Simulation summary

| Compound | System | Method | Ionization energy [eV] | expt. |
|---|---|---|---|---|
| zircon-type ZrSiO4 | (110) slab, 4.6 Å film | HSE06@PBE | 9.0 | - |
| wurtzite ZnTe | (11-20) slab, 6.4 Å film | PBEsol | 5.5 | ZnTe (phase not stated): ionisation energy = 5.76 eV (photothreshold) |